First-principles data

Compound	Space group	System	Functional	Result
tetragonal CdHgZn₂S₄	P4̄2m	applied [110]–[001] shear of +1.8%	PET-OMAD-S (machine-learned potential)	lowest q = 0 optical phonon frequency ν_opt (minus sign if imaginary) 41.69 1/cm
orthorhombic Zn₂ZrO₄	Imma	-	PBEsol	lowest q = 0 optical phonon frequency ν_opt (minus sign if imaginary) 39.36 1/cm
orthorhombic Sc₂HfC₂	Immm	-	MACE-MPA-0 (machine-learned potential)	lowest q = 0 optical phonon frequency ν_opt (minus sign if imaginary) 145.5 1/cm
cubic CaAlF₆	Fm3̄m	-	HSE06	lowest q = 0 optical phonon frequency ν_opt (minus sign if imaginary) 51.00 1/cm
Ti3MoRu2	P4/mmm	-	PBEsol	lowest q = 0 optical phonon frequency ν_opt (minus sign if imaginary) 107.0 1/cm; basal-plane ρ_e-ph at 300 K 11.37 uOhm cm; 300 K lattice-scattering resistivity along c 15.89 uOhm cm; electron-phonon coupling parameter 0.370; mean free path l_e of conduction electrons at 300 K 8.814 nm
tetragonal Hf₄TaW₃Si₄	I4̄2m	biaxially strained by -0.75% in the (001) plane	PBEsol	lowest q = 0 optical phonon frequency ν_opt (minus sign if imaginary) -31.72 1/cm
monoclinic SnSiS₂Se₂	C2	-	PET-OMat-S (machine-learned potential)	lowest q = 0 optical phonon frequency ν_opt (minus sign if imaginary) 47.94 1/cm; average κ_L at 300 K 2.601 W/m·K; direction-averaged lattice contribution to the thermal conductivity at 300 K with every element isotopically pure 2.643 W/m·K
trigonal AlSiCN	P3m1	biaxially strained by -1.2% in the (0001) plane	r2SCAN	lowest q = 0 optical phonon frequency ν_opt (minus sign if imaginary) 255.8 1/cm; mean high-frequency relative permittivity 5.327; directionally averaged long-wavelength refractive index 2.308; Δn (n_e − n_o) 0.009
AgBiSTe	R3m	-	LDA	lowest q = 0 optical phonon frequency ν_opt (minus sign if imaginary) 72.03 1/cm
MnFeB2	Amm2	+4.5% biaxial strain in the (001) plane, other dimensions held	MACE-MPA-0 (machine-learned potential)	lowest q = 0 optical phonon frequency ν_opt (minus sign if imaginary) 153.6 1/cm
AgCuZnGeSe4	I-4	-	PBEsol	lowest q = 0 optical phonon frequency ν_opt (minus sign if imaginary) 41.78 1/cm; average κ_L at 300 K 2.390 W/m·K; lattice thermal conductivity κ_⊥ (normal to c) at 300 K 2.448 W/m·K; lattice thermal conductivity parallel to c (300 K) 2.275 W/m·K; direction-averaged lattice contribution to the thermal conductivity at 300 K with every element isotopically pure 2.407 W/m·K
tetragonal ZrTiPd	P4/nmm	(001)-plane biaxial strain: +1.6%, cell clamped out of plane	MACE-MPA-0 (machine-learned potential)	lowest q = 0 optical phonon frequency ν_opt (minus sign if imaginary) 73.29 1/cm
tetragonal CaCo₂Si₂	I4/mmm	uniaxial strain ε = +1% along [110]	r2SCAN	lowest q = 0 optical phonon frequency ν_opt (minus sign if imaginary) 211.1 1/cm
ZnSnP2	R3m	-	PBEsol	lowest q = 0 optical phonon frequency ν_opt (minus sign if imaginary) 58.18 1/cm
trigonal Mg₃ZnGe₂O₈	P3̄m1	-	PET-OMat-S+D3(BJ) (machine-learned potential)	lowest q = 0 optical phonon frequency ν_opt (minus sign if imaginary) 104.5 1/cm; average κ_L at 300 K 4.002 W/m·K; lattice thermal conductivity κ_⊥ (normal to c) at 300 K 3.180 W/m·K; lattice thermal conductivity parallel to c (300 K) 5.646 W/m·K; direction-averaged lattice contribution to the thermal conductivity at 300 K with every element isotopically pure 4.095 W/m·K
ε-Ti2N	P42/mnm	+0.75% uniaxial strain along [110]	PBEsol	lowest q = 0 optical phonon frequency ν_opt (minus sign if imaginary) 78.04 1/cm